When tetragonal Hf1 Ru6 Sn1 (P4/mmm) is calculated with PBEsol, the electronic density of states near the Fermi level (within about 0.2 eV) is 1.345 states/eV per atom.